Formula, Symmetry, Case, Method, Result
NiGe2, Fm-3m, -, MACE-MPA-0 (machine-learned potential), bulk modulus 114 GPa
La2GaTe, Cmcm, "Al_Ga, 1/8 substitution", DFT (r2SCAN), density of states within about 0.4 eV of the Fermi level 0.711 states/eV per atom
NaCl-type TmAs, -, "(110) face, d_slab = 6.1 Å", DFT (r2SCAN), spin polarisation near the Fermi level -67.53 %; largest spin moment on one atom 1.799 μB
NaHS, R3m, "(11-20) face, d_slab = 6.6 Å", r²SCAN+D4, electron affinity 1.8 eV
Al4PAs2Sb, I-42m, "(100) face, d_slab = 8.6 Å", MACE-MPA-0 (machine-learned potential), surface energy 0.9 J/m²
Ru3RhPt, P3m1, "Ga_Pt (next to 6 Pt, 3 Rh and 3 Ru), 25% Ga doping", DFT (PBEsol), density of states within about 0.4 eV of the Fermi level 1.015 states/eV per atom
Sr2Sb2O2S3, C2/m, "neutral V_O, 27-site supercell, all Δμ = 0 relative to the elemental phases", hybrid DFT (HSE06), defect formation energy 3.7 eV
Ba2IrO3, Immm, "(100) surface, 7.7 Å film", DFT (r2SCAN), computed band gap 0.0 eV